isolated Ti adatom at a close-packed step edge of Ir(100) by r2SCAN+rVV10 -> nearest-neighbor Ir distance at the step foot 2.47 Å, Bader charge at the step's foot 1.47 e, Hirshfeld spin moment, absolute value, at the step's foot 0.00 μB
bare (0001) surface of α-quartz SiO<sub>2</sub>, capped by siloxane (Si–O–Si) bridges, etch step (*O)3SiF + HCl(g) → (*O)2SiClF + *OH (HCl breaking the Si-O back bond; once the site has reacted with 1 HF), simulation box with 1.44 nm² in-plane area by r2SCAN+rVV10 (remark: this method missed its lab check on barriers) -> E<sub>a</sub> (from the adsorbed state) 1.37 eV, energy of the transition state with respect to the infinitely separated reactants 1.13 eV, ΔE‡_rev 0.35 eV, overall barrier height (largest energy of any state relative to any preceding state) 1.37 eV
α-Al<sub>2</sub>O<sub>3</sub> in R-3c, No. 167, Ca-Si pair (Ca<sub>Al</sub>–Si<sub>Al</sub>), charge +2, spin 1, about C1 symmetry, nucleus: O with 4 Al at 1.88 to 2.15 Å and 1 O at 2.13 Å, 7.14 Å from the atom with the most spin by HSE06 -> isotropic ¹⁷O hyperfine constant A<sub>iso</sub> -29.2 MHz, axial component of the ¹⁷O hyperfine tensor, (A∥ − A<sub>iso</sub>)/2 -40.3 MHz, e²qQ/h for ¹⁷O -8.44 MHz, nuclear quadrupole coupling asymmetry η 0.39, spin-up minus spin-down electron count in the atom's Voronoi cell 0.489 electrons, net s-electron spin within the atom's projector augmented-wave sphere 0.011 electrons
H-terminated InN(0001) apart from the reaction site, reaction AlCH3(g) + NH2* → NH(AlH(CH3))* (insertion in a surface bond) at a surface In atom, θ(H) = 3/4, H adsorbed on a neighbouring In atom, in-plane cell area 1.30 nm² by RPBE//r2SCAN+rVV10 (remark: not checked against measurements; its electronic state is in doubt; the path was followed in a higher electronic state; the surface has already gained unpaired spins; the surface rearranged as it relaxed) -> E<sub>a</sub> from the adsorbed state 1.42 eV
monoclinic ZrO2 in P21/c, Ga on Zr's site next to N on O's site, charge -1, spin 1/2, on the O site with 3 Zr at a mean 2.09 Å, about C1 symmetry, nucleus: O with 1 Ga at 1.93 Å and 2 Zr at 2.01 to 2.13 Å, 2.82 Å from the atom with the most spin by PBEsol on HSE06 geometries (remark: this charge is never the stable one) -> isotropic ¹⁷O hyperfine constant A<sub>iso</sub> -3.37 MHz, axial component of the ¹⁷O hyperfine tensor, (A∥ − A<sub>iso</sub>)/2 -2.81 MHz, e²qQ/h for ¹⁷O -1.83 MHz, spin-up minus spin-down electron count in the atom's Voronoi cell 0.016 electrons
gaseous SnF4(PH3), name: tetrafluoro(phosphine)tin by binary-encounter-Bethe (BEB) theory on G0W0 levels//ωB97X-D3(BJ) (remark: not checked against measurements) -> electron energy E<sub>max</sub> at peak ionization cross section 96 eV
Ni<sub>3</sub>Si in Pm-3m, No. 221, He bound to the Ni vacancy by PBEsol on rescaled r2SCAN geometries (remark: not checked against measurements) -> common logarithm of the vacancy content per matrix atom that puts half of the He in He–vacancy complexes at 100 °C -39.7, common logarithm of the vacancy content per matrix atom that puts half of the He in He–vacancy complexes at 400 °C -21.9, common logarithm of the vacancy content per matrix atom that puts half of the He in He–vacancy complexes at 800 °C -13.6
the reaction CH3CH(CH3)OH* → CH3C(CH3)OH* + H* on Ru(0001) precovered with 11.8 F per nm², 1.02 nm² cell by r2SCAN+rVV10//rev-vdW-DF2 (remark: the same calculation in rev-vdW-DF2 missed its lab check on clean surfaces' barriers; the barrier may be too high, as the path starts above the reactants' lowest state; the barrier may be too low, as DFT didn't follow the whole path) -> barrier height from the adsorbed reactant to the transition state 1.25 eV
amorphous indium-zinc oxide (2:1 In:Zn), O atom (bonded to 3 In and 1 Zn; 3.05 Å from the defect) at an O vacancy holding one H (charge -1; as H on metal; the missing O was bonded to 3 In; nearest metals In at 1.7 Å, In at 1.9 Å, In at 2.2 Å, In at 3.3 Å and In at 3.7 Å) by r2SCAN (remark: not checked against measurements; a learned potential made the glass; it may ionize in a larger cell; metals trap two of the electrons, and in HSE06 such forms are almost never as stable as charge +1; without the cell's charged background, about 0.2 eV higher per unit of positive charge; with the core hole its sign may differ) -> initial-state oxygen 1s core-electron binding energy minus its mean value in the film without defects 0.00 eV, initial-state O 1s core-level binding energy shift relative to the same atom in the defect-free structure 0.04 eV
clean wz-ZnO(10-10) surface, ordered monolayer of the carboxylic acid C11H5F17O2 (R-COOH → RCOO* + H*, R = 1H,1H,2H,2H-perfluorodecyl, H* on a surface anion), 2.98 molecules/nm², 1 per cell by r2SCAN+rVV10 on rev-vdW-DF2 geometries (remark: this kind of calculation missed its lab check; such changes were mostly too negative) -> work function change upon coating (vacuum level shift, no band bending) 0.49 eV
Ru occupying an Al site at the coincidence-site-lattice Σ7 (321)[-111] symmetric tilt boundary in CsCl-type NiAl, A = 0.92 nm² per solute by PBEsol (remark: not checked against measurements) -> Rice-Wang strengthening energy per solute atom (positive = strengthening, negative = embrittling), solute in its most stable site on either fracture surface 0.35 eV
perovskite BaTiO<sub>3</sub> with 2 Ba replaced by La and 2 Ti by Ga in a supercell of 8 formula units, single SQS realization, stress-free, space group Cm, pseudocubic a ≤ b ≤ c, single-domain, 0 K, fixed-strain (clamped) response by LDA (remark: the same calculation in r2SCAN+rVV10 missed its lab check; the cell is polar, so this may be a frozen ferroelectric's response) -> mean static dielectric constant ε<sub>0</sub> 194, static dielectric constant ε<sub>0</sub> in the a direction 388, static κ along the b axis 97.1, static permittivity parallel to the c axis 97.1
CoSi<sub>2</sub> in Fm-3m, No. 225, pair made of the vanadium interstitial and a Co vacancy defect, in a hole beside the vacant site by PBEsol + defect scattering theory (remark: not checked against measurements) -> residual resistivity increase per at.% of defects, dilute limit 20.2 μΩ cm per at.%
β-Ga<sub>2</sub>O<sub>3</sub>, Ca-F pair (Ca<sub>Ga</sub>–F<sub>O</sub>), charge +1, spin 1/2, on the O site with 3 Ga at a mean 1.91 Å and the Ga site with 6 O at a mean 2.00 Å, about C1 symmetry, nucleus: O with 2 Ga at 1.90 to 2.07 Å and 1 Ca at 2.31 Å, with the most spin by HSE06 -> smallest-magnitude principal value of the ¹⁷O hyperfine tensor 68.3 MHz, principal component of A(¹⁷O) with the second-largest magnitude 71.3 MHz, largest-magnitude principal value of the ¹⁷O hyperfine tensor -307 MHz, core-polarisation term of the isotropic ¹⁷O HFCC 107 MHz
gas-phase oxidative addition of HI to PtCl₂(CO)₂ to form PtHCl₂I(CO)₂ by ωB97X-D3(BJ) -> residual I···H Mayer bond order in the product after cleavage of that bond 0.02
cubic SrTiO<sub>3</sub> (Pm-3m) with a 12.5% Ce fraction on the Ti sublattice (2.1×10²¹ cm⁻³), periodic dopants in the neutral charge state, lattice vectors of the r2SCAN-relaxed undoped host, spin-orbit effects omitted by TASK on r2SCAN geometries (remark: not checked against measurements; forms that distort the whole host were lower) -> mean energy of the Ce f level in the conduction band (above the valence band edge) 4.21 eV, bottom of the Ce f level in the conduction band (above the valence band edge) 3.65 eV, top of the Ce f level in the conduction band (above the valence band edge) 5.12 eV, filling of the Ce f level in the conduction band 0.0 %, share on Ce of the Ce f level in the conduction band 64 %
OH-covered a-InGaZnO<sub>4</sub> with 6.9 OH nm⁻², reaction O-H* + O-SiH(NMe2)2* → (O)2SiH(NMe2)* + HNMe2 (later ligand exchange; following O-H* + SiH(NMe2)3 → O-SiH(NMe2)2* + HNMe2; the grafted Si is bonded to one O of the surface), slab model with a 1.16 nm² lateral cell by RPBE//r2SCAN+rVV10 (remark: r2SCAN+rVV10 missed its lab check on barriers; may be largely strain; one patch of a glass that a learned potential made) -> highest minimum-to-saddle barrier 1.43 eV, barrier of the reverse reaction, largest rise from a local minimum to a saddle point 0.86 eV
saturated AlN(10-10) with one Al–OH bond per topmost Al and one N–H bond per topmost N, band of the bend of OH bonded to Al (mixed with the Al-O stretch of OH bonded to Al; 3 modes per cell) at the reacting site before the step O-H* + Hf(NMe2)4 → O-Hf(NMe2)3* + HNMe2, computational cell 0.9 nm² in area by r2SCAN+rVV10 (remark: not checked against measurements) -> IR band intensity per simulation cell (electric field along the surface normal) 23 km/mol
amorphous gallium-zinc oxide (2:1 Ga:Zn), Ga atom (neighbours O at 1.82, 1.85, 1.90 and 1.91 Å; nearest metal Ga at 3.02 Å; 2.16 Å from the defect) at an O vacancy (charge +2; the missing O was bonded to 2 Ga and 2 Zn; nearest metals Ga at 2.2 Å, Zn at 2.4 Å, Ga at 2.4 Å, Zn at 2.7 Å and Zn at 2.8 Å) by HSE06 ΔSCF on r2SCAN geometries (remark: not checked against measurements; a learned potential made the glass; without the cell's charged background, about 0.2 eV higher per unit of positive charge) -> Ga 2p core-level binding energy shift relative to the Ga average in the defect-free film 0.71 eV
HfB<sub>2</sub> in P6/mmm, No. 191, Os-for-Hf substitution (Os<sub>Hf</sub>), chemical-potential range limited by precipitation of the pure elements or by vacancies forming spontaneously, without other compounds as competing phases by optB86b-vdW on r2SCAN geometries (remark: not checked against measurements; may not be converged with the cell's size) -> Os impurity formation energy in the Hf-rich limit, referenced to bulk Os 5.25 eV, Os impurity formation energy in the B-rich limit, referenced to bulk Os 2.13 eV
pristine W(110), ordered monolayer of the carboxylic acid C13H23F3O2 (R-COOH → RCOO* + ½ H2, R = 12,12,12-trifluorododecyl), 4.04 molecules/nm², 2 per cell by rev-vdW-DF2 (remark: a carboxylate has bent over, and binds through its carbon too) -> count of tail torsion angles in the gauche state 0 per cell, average number of bonds between adsorbate and surface, N<sub>b</sub> 4 per molecule, average adsorbate–substrate bond length d(O–W) 2.15 Å, average adsorbate–substrate bond length d(C–W) 2.45 Å
adsorbate-free (100) surface of Si<sub>0.5</sub>Ge<sub>0.5</sub> with p(2×2)-ordered tilted dimers, Cl atom (bonded to Si, and to Si of the surface) of intact adsorbed Si2Cl6, adsorption density 0.82 nm⁻² by r2SCAN+rVV10 (remark: one random arrangement of the alloy; at best metastable, as a reacted form is lower) -> Cl–Si bond length 2.34 Å, r(Cl_ads–Si_surf) 2.26 Å, vertical position with respect to the top non-H surface atom prior to adsorption 1.4 Å
monoclinic HfO<sub>2</sub> in P2<sub>1</sub>/c, No. 14, Y-H pair (Y<sub>Hf</sub>–H<sub>i</sub>), spin-polarized, total moment 1 μB at charge state -1 and 0 μB at charge state -2, not the lowest-energy structure but a metastable one at charge state -1 by DD-r2SCAN (remark: one charge is never the lowest (negative U); the pair isn't bound at some charges; such values missed their lab check) -> Franck–Condon energy E<sub>FC</sub> in final charge state -1, from the ground-state geometry of initial charge state -2 1.77 eV, Huang–Rhys factor in charge state -1, starting from the geometry of charge state -2 55, effective harmonic phonon energy of the q = -1 potential energy curve in the -1/-2 configuration coordinate diagram 29 meV, Franck–Condon energy E<sub>FC</sub> in final charge state -2, from the ground-state geometry of initial charge state -1 2.11 eV, Huang–Rhys factor in charge state -2, starting from the geometry of charge state -1 54, effective harmonic phonon energy of the q = -2 potential energy curve in the -1/-2 configuration coordinate diagram 36 meV
amorphous mixed oxide of indium, gallium and zinc in the atomic proportions 1:1:2, Ga atom (with a share of the trapped electrons; neighbours O at 1.88, 1.91 and 1.92 Å; nearest metal Zn at 2.58 Å; 1.63 Å from the defect) at an O vacancy with one H 2.2 Å away (charge -1; as H on metal; the missing O was bonded to 2 Ga and 1 Zn; the metals nearest to the vacant site are Ga at 1.6 Å, Zn at 1.7 Å, Ga at 2.7 Å, Zn at 3.1 Å and Zn at 3.2 Å) by r2SCAN ΔSCF (remark: not checked against measurements; a learned potential made the glass; metals trap two of the electrons, and in HSE06 such forms are almost never as stable as charge +1; includes a lasting rearrangement of the glass; without the cell's charged background, about 0.2 eV higher per unit of positive charge) -> Ga 2p core-level binding energy shift relative to the Ga average in the defect-free film -0.55 eV
rock salt MgO, Ag-for-Mg substitution (Ag<sub>Mg</sub>), total magnetic moment 1 μB for q = +2 and 2 μB for q = +1 by HSE06 (remark: such energies were too low in their lab check) -> vertical luminescence energy for conduction-band electron capture, initial defect charge +2 4.89 eV, Franck-Condon photoionization energy for hole release from charge +2 1.65 eV
the aqueous cleavage of the Si-Cl bond of Si(SiH3)3-Cl (a cluster model of silicon after a halogen's etch) by acid hydrolysis with H3O⁺, no further explicit waters, etchant at 1 mol/L, direct path with no adduct by PBE0-D3(BJ)/SMD//B3LYP-D4 (remark: this method missed its lab check; with so few waters the barrier may be far off) -> Gibbs energy of activation at 25 °C taken as the largest increase from the reactants or any preceding minimum 185.2 kJ/mol, log10 of the pseudo-first-order Eyring rate constant per bond in s⁻¹ at 25 °C and 1 mol/L etchant -19.6
TiAlN2 in I41/amd, B trapped at a vacancy of Ti, B next to 3 N, one Al atom moved from its own site to a site of Ti, including the vacancy's formation, B taken from B2H6 with release of H2, removed Ti referred to the pure element by PBEsol on rescaled r2SCAN geometries (remark: not checked against measurements) -> solution energy without ZPE correction 4.08 eV, ΔE<sub>sol</sub> (with r2SCAN ZPE correction) 3.79 eV
reaction Cu(dmap)2(g) + [AlI3]2(g) + 3 H2(g) → CuAl2(s) + Hdmap(g) + CH3N(CH3)CH2C(CH3)O(g) + 6 HI(g), Hdmap: 1-dimethylamino-2-propanol, dmap: 1-dimethylamino-2-propoxide by rev-vdW-DF2 (remark: this method missed its lab check, putting depositions too far uphill) -> ΔE<sub>elec</sub> of reaction 5.34 eV, ΔG<sub>rxn</sub> (200 °C, each gas at 1 bar) 2.57 eV, ΔG<sub>rxn</sub> (300 °C, each gas at 1 bar) 2.04 eV, ΔG<sub>rxn</sub> (400 °C, each gas at 1 bar) 1.53 eV
Al on the Ir site at the coincidence interface between IrAl(110) and O-terminated α-quartz SiO<sub>2</sub>(0001), energetically preferred site, antisite coverage of one per 1.27 nm², surface unit cells matched 10:6, relative rotation 0°, 1.4% and -0.6% strain on SiO<sub>2</sub> by r2SCAN (remark: an idealized interface, with no sites tried inside the SiO2; the partner has distorted; the host has moments that may be an artifact) -> shortest Al-Ir interatomic distance around the antisite 2.57 Å, d<sub>min</sub>(Al-Al) from the antisite atom 2.95 Å, Bader charge of the Al antisite 2.05 e, Voronoi cell volume of the Al antisite atom 17.8 Å3
Si(NHSiH<sub>3</sub>)<sub>2</sub>(NH<sub>2</sub>)-NHSiH<sub>3</sub> + 2 HF reaction in water (Si–N cleavage, silicon nitride cluster model), with 3 extra water molecules treated explicitly, 1 mol L⁻¹ preassembled etchant, via an associative pathway by B3LYP-D4/C-PCM (remark: this method missed its lab check; ωB97M-V's Si-N barriers are far below those from measured etch rates) -> Gibbs free energy at 25 °C of the upper point relative to the lower point (points taken from the ωB97M-V barrier) 32.7 kJ/mol
amorphous mixed oxide of indium, gallium and zinc in the atomic proportions 2:1:1, O atom (bonded to 3 In; 3.10 Å from the defect) at an O vacancy holding one H (charge -1; as H on metal; the missing O was bonded to 2 In and 1 Ga; nearest metals In at 2.0 Å, In at 2.1 Å, Ga at 2.1 Å, Zn at 2.7 Å and Zn at 3.2 Å) by HSE06 on r2SCAN geometries (remark: such values missed their lab check; a learned potential made the glass; it may ionize in a larger cell; metals trap two of the electrons, and in HSE06 such forms are almost never as stable as charge +1) -> nuclear quadrupole coupling constant C_Q of ¹⁷O 5.68 MHz
Rh in Fm-3m, No. 225, Mn solute atom at the (111) surface, unreconstructed vicinal (332), close-packed B-type steps (triangular microfacet), terrace width 12.3 Å, one Mn per 8.0 Å of step length, Mn adatom at an hcp terrace site by PBEsol -> height relative to the unrelaxed terrace 1.81 Å, minimum Mn-Rh distance 2.45 Å